Calculated properties

Task: estimate the PBEsol (partly with r²SCAN force constants) + T-matrix and Boltzmann transport result for a substitutional Li impurity at the C site in 3C-silicon carbide in F-43m (charge +1, 2 unpaired electrons, Li relaxed off the site, like an interstitial beside a vacancy, no free-carrier scattering) (remark: the same calculation in r2SCAN missed its lab check on dopants that give free carriers; the defect's scattering is probably a little low; leaves out scattering by the defect's spin or reorientation; may not be converged in the phonon mesh; from a small supercell, whose images affect the defect strongly; rough, as an atom is too loosely held to be harmonic; sensitive to a small gap between the defect's levels).
Answer: threshold defect concentration (lowering the lattice thermal conductivity at 300 K by 10%) 6.1e+17 cm⁻³ and threshold defect concentration (lowering the lattice thermal conductivity at 300 K by 50%) 1.2e+19 cm⁻³